First-principles data

1. gas-phase dissociative electron attachment e⁻ + 1,2,4,5-C6H2F4 → C6HF4⁻ (SMILES Fc1[c]c(F)c(F)cc1F) + H, parent molecule: 1,2,4,5-tetrafluorobenzene: ωB97M-V//ωB97X-D3(BJ) (remark: not checked against measurements) thermochemical threshold energy at 0 K 2.06 eV
2. AlN(0001) with 3/4 ML of F (1 ML = one per top-layer Al atom), surface Al atom (bonded to 3 N and F; 1.8 Å below the adsorbate-free surface's top heavy atom) beside reacted AlCl3 (split into AlCl2 (on Al and F) and Cl (on Al)), coverage 1.00 × 10¹⁴ cm⁻²: r2SCAN ΔSCF on r2SCAN+rVV10 geometries (remark: its lab check passed, but had no case like this; the slab has an unscreened polarization field; the slab's own field lowers the top's lines by roughly 0.55 eV against the substrate's; its calibration, in a metal, may not carry over; other products may be lower) core-level Al 2p3/2 binding energy (from the vacuum level of the adsorbate-free surface, calibrated to one measured line) 80.95 eV
3. the gas-phase silylation Si(CH3)3(N(CH3)2) + SiH4 → CH3Si(CH3)2SiH3 + HN(CH3)2: ωB97X-D3(BJ) activation entropy at 298 K and 1 bar (from separated reactants, singlet path) -154.5 J/(mol K), zero-point contribution to the activation enthalpy (from separated reactants, singlet path) 14.8 kJ/mol
4. dissociative electron attachment to gas-phase PO producing P⁻ and O: CCSD(T)//ωB97X-D3(BJ) (remark: not checked against measurements) thermochemical threshold energy at 0 K 5.31 eV
5. ordered Hf₀.₅Zr₀.₅O₂ (No. 7), Co incorporated on the Hf sublattice, total magnetic moment 4 μB for q = -1 and 3 μB for q = -2: r2SCAN (remark: the host also self-traps holes; such values missed their lab check) emission width at 0 K (hole capture at charge -2) 0.45 eV
6. N vacancy with added H near the Si₃N₄/Si(001) interface, in the silicon, 0.1 Å away from interface 1: r2SCAN (remark: one site in one model; includes a wider rearrangement of the stack; not checked against measurements) binding energy (positive if bound) relative to interstitial H 4.3 Å into the amorphous Si3N4 (Fermi level at the VBM of Si) 0.78 eV, binding energy (positive if bound) relative to interstitial H 4.3 Å into the amorphous Si3N4 (Fermi level at mid-gap of Si) 1.26 eV, binding energy (positive if bound) relative to interstitial H 4.3 Å into the amorphous Si3N4 (Fermi level at the CBM of Si) 1.43 eV
7. zinc-blende GaSb (F-43m), Ge on Ga's site, charge +1, no free-carrier scattering, 1e20 defects/cm³: PBEsol (partly with r2SCAN force constants) + T-matrix and Boltzmann transport (remark: the same calculation in r2SCAN missed its lab check on dopants that give free carriers; the defect's scattering is probably a little low; the change in the bonds probably reaches beyond the atoms calculated; the host's gap nearly or wholly closes in this functional) reduction of the lattice thermal conductivity at 300 K 6.2 %, added thermal resistivity at 300 K 2.2 m K/kW
8. a free-standing (100) film of 6 cation layers cut from antipolar orthorhombic (Pbca) ZrO2, indexed on a 10.1 × 5.3 × 5.1 Å cell, in-plane lattice relaxed, with areas as cut, bare: HSE06 on r2SCAN+rVV10 geometries (remark: not checked against measurements; the k-mesh can miss a band edge) ionisation energy (mean of both faces) 8.17 eV, electron affinity (mean of both faces) 3.03 eV, computed band gap (counting any surface states) 5.1 eV
9. gaseous FeCpCl(CO)2, name: dicarbonylchloro(cyclopentadienyl)iron: ωB97M-V//ωB97X-D3(BJ) Fe 3d share of the orbital emptied by vertical ionization 74 %, Cl 3p share of the orbital emptied by vertical ionization 13 %, C 2p share of the orbital emptied by vertical ionization 9 %, root-mean-square radius of the orbital emptied by vertical ionization 1.4 Å
10. Hf(NEtMe)4 adsorbed on 4H-SiC(0001), with one OH on each top Si atom, 0.56 intact molecules per nm²: rev-vdW-DF2//r2SCAN+rVV10 (remark: not checked against measurements; an idealized termination) adsorption energy (negative if bound) -0.62 eV
11. NH₂/Ru(101̄5), A = 1.35 nm²: rev-vdW-DF2 (remark: at best metastable in rev-vdW-DF2; a forced packing, past saturation) mean formation energy per adsorbate (17.7 per nm², against NH3(g) and H2(g)) 0.30 eV
12. Mo_Si substitutional defect at the coincidence-site interface of tetragonal-phase MoSi₂(110) and Ti-terminated TiN(111), minimum-energy site, 1 antisite/0.71 nm², supercell matching 4:9 surface cells, rotation θ = 0.1°, ε(TiN) = 0.9%, 0.6%: r2SCAN (remark: an idealized interface, with no sites tried inside the TiN) shortest Mo-Mo distance from the antisite atom 2.60 Å, shortest Mo-Si distance from the antisite atom 2.61 Å, shortest Mo-Ti distance from the antisite atom 2.66 Å, shortest Mo-N distance from the antisite atom 3.38 Å, Bader charge of the Mo antisite atom -0.14 e, Hirshfeld magnetic moment of the Mo antisite atom 0.00 μB
13. glassy InGaZnO₄, O atom (bonded to 2 In and 2 Zn; 3.44 Å from the defect) at interstitial H (charge -1; as a hydroxyl; nearest metals Zn at 2.4 Å, Zn at 2.4 Å, Zn at 2.5 Å, In at 2.7 Å and Ga at 2.8 Å): r2SCAN (remark: not checked against measurements; a learned potential made the glass; metals trap two of the electrons, and in HSE06 such forms are almost never as stable as charge +1; includes a lasting rearrangement of the glass; without the cell's charged background, about 0.2 eV higher per unit of positive charge; with the core hole its sign may differ) initial-state O 1s binding-energy shift (relative to its element's mean in the defect-free film) -0.13 eV, initial-state O 1s binding-energy shift (relative to the same atom without the defect) -0.02 eV
14. Al–acac cleavage in Al(N(CH₃)₂)2(acac)* yielding Al(N(CH₃)₂)2* + acac* on the Al/Ir-terminated IrAl(110) slab, acac: acetylacetonate: optB88-vdW//rev-vdW-DF2 (remark: the same calculation in rev-vdW-DF2 missed its lab check; the saddle has no imaginary mode on a rigid slab; the barrier may be too low, as DFT didn't follow the whole path) activation barrier from the adsorbed reactant 0.92 eV, energy of the transition state relative to the gas-phase reactant -1.72 eV
15. Hf (P63/mmc), O migration by the interstitial mechanism, in the slowest direction, nearly isotropic: RPBE + harmonic transition-state theory on rescaled r2SCAN geometries and vibrations (remark: the same calculation in r2SCAN missed its lab check on diffusivities) log10 of the diffusivity in m²/s (100 °C) -31.5, log10 of the diffusivity in m²/s (400 °C) -20.2, log10 of the diffusivity in m²/s (800 °C) -15.0, activation energy of diffusion (Arrhenius slope at 400 °C) 1.88 eV, log10 of the diffusion prefactor D0 in m²/s (400 °C) -6.2
16. W (110), bare, tetrakis(dimethylamido)hafnium adsorbed on a full inhibitor layer of trimethoxy(phenyl)silane (bound by SiPh(OMe)3 → SiC9H13O3* + ½ H2; 1.3 per nm²), supercell area of 1.48 nm²: rev-vdW-DF2//r2SCAN+rVV10 (remark: not checked against measurements) molecular adsorption energy (negative if bound) -0.94 eV
17. hydroxylated α-Al2O3(0001), with 15.3 bridging OH per nm², F atom (bonded to Sn; one of 2 alike) of intact adsorbed SnF4, coverage 0.73 per nm²: PBEsol ΔSCF on r2SCAN+rVV10 geometries (remark: its lab check passed, but had no case like this; at best metastable, as a reacted form is lower; a bond of the surface opens) core-level F 1s binding energy (from the vacuum level of the adsorbate-free surface, calibrated to one measured line) 688.19 eV
18. the gas-phase ion-pair formation e⁻ + CF3OCHF2 → CF3OCHF⁺ + F⁻ + e⁻, parent molecule: difluoromethyl trifluoromethyl ether: PBE0-D3(BJ)//ωB97X-D3(BJ) (remark: not checked against measurements) thermochemical threshold energy at 0 K 9.85 eV
19. electron-induced dipolar dissociation of gaseous SnH₂(OH)₂ into H⁻ and SnH(OH)₂⁺: B2GP-PLYP-D3(BJ)//ωB97X-D3(BJ) (remark: not checked against measurements) thermochemical threshold energy at 0 K 10.13 eV
20. Pb atom occupying the B lattice site of a freestanding h-BN single layer: HSE06 (remark: such sites, shapes and spins missed their lab check) net spin moment (charge -1) 0.0 μB, distance from the Pb atom to its nearest neighbour, N (charge -1) 2.19 Å, Bader charge of the Pb atom (charge -1) 1.08 e
21. Al₀.₇₅Sc₀.₂₅N:Mg (layered hexagonal, planarity enforced, Mg = 6.25% of cations, compensating V_N = 2.08% of N sites), stress-free, Al₃₃Sc₁₂Mg₃N₄₇ SQS supercell, one configuration: HSE06 on r2SCAN+rVV10 geometries (remark: this method missed its lab check) computed band gap (counting any defect levels) 1.5 eV
22. gas-phase dissociative ionization e⁻ + SnMe2(tBu) → SnMe2⁺ + tBu + 2 e⁻: ωB97M-V//ωB97X-D3(BJ) (remark: not checked against measurements) thermochemical threshold energy at 0 K 8.93 eV
23. reaction Ni(Me-amd)2* + H* → Ni(Me-amd)* + HMe-amd* on Ni/Si-terminated NiSi(111), HMe-amd: N,N'-dimethylacetamidine, Me-amd: N,N'-dimethylacetamidinate: harmonic transition-state theory on optB88-vdW//rev-vdW-DF2 (remark: the same calculation in rev-vdW-DF2 missed its lab check on barriers) log10 of the forward rate constant in s⁻¹ (200 °C, per site at unit coverages) -3.8, log10 of the forward rate constant in s⁻¹ (300 °C, per site at unit coverages) -0.6, log10 of the forward rate constant in s⁻¹ (400 °C, per site at unit coverages) 1.6, log10 of the backward rate constant in s⁻¹ (300 °C, per site at unit coverages) -6.5
24. single Ga atom on suspended 1H-MoS₂ monolayer with a 21.8° 5-7 tilt grain boundary having S-S bonds, adatom at its adsorption site, supercell with 120 sheet atoms: r2SCAN+rVV10 (remark: the cell has a second, opposite boundary; the spin state depends on the k-mesh) highest filled level relative to the vacuum (on the atom's side) -5.32 eV, lowest empty level relative to the vacuum (on the atom's side) -5.26 eV
25. Si(100)-(2×1), with one OH and one H on each dimer, and every OH on the same side of the row, reaction O-H* + Hf(NEtMe)4 → O-Hf(NEtMe)3* + HNEtMe (first ligand exchange), 1.18 nm² cell: RPBE//r2SCAN+rVV10 (remark: not checked against measurements) reaction energy (from the separated reactants to the separated products) -0.80 eV, reaction energy (from the separated reactants to the separated products, at the best site found) -0.81 eV, reaction energy (from the separated reactants to the adsorbed products, before desorption) -0.09 eV, desorption energy of the gaseous product -0.71 eV
26. amorphous gallium zinc oxide with an atomic Ga:Zn ratio of 1:5, O atom (bonded to 1 Ga and 2 Zn; 3.85 Å from the defect) at an O vacancy holding one H (charge -1; as H on metal; the missing O was bonded to 4 Zn; nearest metals Zn at 1.7 Å, Zn at 2.1 Å, Zn at 2.2 Å, Zn at 2.7 Å and Ga at 3.1 Å): LAK on r2SCAN geometries (remark: such values missed their lab check; a learned potential made the glass; it may ionize in a larger cell; metals trap two of the electrons, and in HSE06 such forms are almost never as stable as charge +1) quadrupole coupling C_Q of ¹⁷O 4.23 MHz
27. CC(O)C(O)O* → CCO* + CO₂* on Cu(111): harmonic transition-state theory on RPBE//rev-vdW-DF2 log10 of the forward rate constant in s⁻¹ (200 °C) 13.0, log10 of the forward rate constant in s⁻¹ (300 °C) 13.1, log10 of the forward rate constant in s⁻¹ (400 °C) 13.1, log10 of the backward rate constant in s⁻¹ (300 °C, per site at unit coverages) -9.2
28. amorphous SiO2, one CH4 molecule, at one cell's bottleneck, in a ring of 7 Si and 7 O atoms, centred 2.02 Å from the nearest atom of the undisturbed glass, closest contact H to O 1.96 Å: r2SCAN+rVV10 (remark: a learned potential made the glass) length of the hop over the barrier 4.8 Å, largest net move of an atom of the glass in the hop over the barrier 0.5 Å, barrier of that single hop from its shallower side (at coarser settings) 1.17 eV, barrier of that single hop from its deeper side (at coarser settings) 1.48 eV
29. oxygen at the coincidence-lattice interface of iridium (111) with the (0001) face of β-phase Si₃N₄, one solute atom per 1.60 nm², with Si₃N₄ strained 3.2% and 3.2% to fit a 25:3 surface-cell match at 30° rotation: PBEsol (remark: not checked against measurements; an idealized interface, with no sites tried inside the Si3N4) segregation energy from a substitutional site in bulk Ir (negative if bound) (most stable site) -3.84 eV
30. PdF2 (Pbca): rev-vdW-DF2 (remark: open d shells are described poorly without a U; only collinear orders in a small cell were searched) net magnetic moment per formula unit 0.00 μB, largest atomic moment 1.15 μB
31. surface reaction BN(CH₃)₂_ads → N(CH₃)₂_ads + B_ads on single-crystal Mo(321): optB88-vdW//rev-vdW-DF2 (remark: the same calculation in rev-vdW-DF2 missed its lab check) activation barrier from the adsorbed reactant 1.21 eV
32. carbon at the coincidence-lattice interface of ruthenium (0001) with the titanium-terminated (111) face of TiN, energetically preferred site, 1.01 nm² of interface per solute atom, 16:13 surface cells matched at 13.9°, mismatch strain of 0.3% and 0.3% taken up by TiN: r2SCAN (remark: an idealized interface, with no sites tried inside the TiN) shortest C-Ru distance from the solute 1.92 Å, shortest C-Ti distance from the solute 2.05 Å, Bader charge of the C solute -1.31 e, Voronoi volume of the C solute 8.7 Å³